Simulation summary

Task: estimate the r2SCAN meta-GGA result for BaNiH3 (space group P63/mmc) (remark: the magnetic order is undecided).
Answer: net spin moment 0.0 μB/atom

Q: What does r²SCAN+rVV10 give for ordered CdTe0.25Se0.75 (space group Pmm2)?
A: The net spin moment is 0.0 μB/atom.